Computed values

Calculations on the etch step (*C)3Si• + ClF3(g) → (*C)3SiF + ClF2(g) (the dangling bond taking F from ClF3) on 4H-SiC(0001) with a monolayer of H (one on each outermost Si atom) (in-plane cell area of 0.98 nm²) with HSE06-D3(BJ)//r2SCAN+rVV10 (remark: not checked against measurements; a state is metallic, and so sensitive to the k-mesh; a structure isn't fully relaxed; its electronic state is in doubt; on the hexagonally stacked one of this polytype's two terraces) yield an E<sub>des</sub> of the gaseous product of 0.08 eV.
Calculations on an O-vacancy defect near the HfO<sub>2</sub>(100) (orthorhombic)/SiO<sub>2</sub> (amorphous) interface (5.0 Å into the amorphous SiO2 from interface 1, total charge 0, reaction: Si-Si + a free H atom → Si• + H-Si, or a bridge of H) with r2SCAN+rVV10 (remark: one path at one site in one model; an end point may not be fully relaxed; may include a change elsewhere in the stack; the start is hardly a minimum; not checked against measurements) yield an activation energy of the forward reaction of 0.00 eV and a reaction energy of -1.44 eV.